DFT results

Q: What does r²SCAN give for a substitutional nitrogen impurity (N_O) in amorphous In-Ga-Zn-O of composition In:Ga:Zn = 4:1:1 (for EF at the conduction band minimum and ½N2 and ½O2 reservoirs, at the oxygen site formerly bound to gallium at 1.85 and 1.87 Å and indium at 2.13 Å) (remark: a learned potential made the glass; not checked against measurements, and a related check on crystals missed; one site in one model)?
A: The E^f (q = +1) is 5.44 eV and the E^f (q = -1) is 4.35 eV.